Simulation summary

r²SCAN predicts that Ni2PSi in Pbca has a Ni 3d PDOS per atom integrated over occupied states of 8.8, a centre of gravity of the occupied Ni 3d states with respect to the Fermi energy of -2.82 eV, a Si 3p PDOS per atom integrated over occupied states of 2.9, a centre of gravity of the occupied Si 3p states with respect to the Fermi energy of -4.68 eV, a P 3p PDOS per atom integrated over occupied states of 3.6 and a centre of gravity of the occupied P 3p states with respect to the Fermi energy of -4.63 eV.
r2SCAN+rVV10 gives C15H14O2 in P-1 a B/G of 2.07, a speed of longitudinal sound waves of 3.74 km/s, a transverse acoustic velocity of 2.03 km/s, a Debye sound velocity v_D of 2.27 km/s, a Debye characteristic temperature of 326 K and a minimum lattice thermal conductivity of 1.0 W/(m·K).